compound & space group & system & theory & E$_{vac}$ − E$_{CBM}$ [eV] \\
\hline
anti-Ruddlesden–Popper Ba$_{4}$As$_{2}$O(101) surface & I4/mmm & terminated by BaO over Ba, from the bulk band edges & HSE06 & 1.0 \\
TaVO4 & P21/c & (001) surface, ending in 2 O over TaV, from the bulk band edges & HSE06 & 3.8 \\
MgHg$_{4}$S$_{5}$(11-20) surface & P3m1 & terminated by MgHg$_{4}$S$_{5}$ over MgHg$_{4}$S$_{5}$, from the bulk band edges & HSE06 & 5.0 \\
Ba$_{2}$SrSnSe$_{4}$(10-1) surface & P2/m & terminated by Se over BaSr, from the bulk band edges & HSE06 & 1.6 \\
ScAs$_{3}$S$_{6}$(001) surface & P2$_{1}$/m & terminated by S (out of AsS$_{2}$) over AsS (out of AsS$_{2}$) and As, from the bulk band edges & r2SCAN+rVV10 & 4.9 \\
Hf$_{2}$Pd$_{2}$InBi(101) surface & I-42d & terminated by half a plane of Pd over HfBi, Pd and HfIn, from the bulk band edges & HSE06 & 3.6 \\
Tl2PtCl6 & Fm-3m & (110) surface, ending in 2 Cl over Tl2PtCl2, from the bulk band edges & HSE06 & 5.2 \\
SrVHTeO$_{6}$(001) surface & P2$_{1}$/c & terminated by H over O (out of TeO), O, O, Te (out of TeO) and VO, from the bulk band edges & r2SCAN & 3.5 \\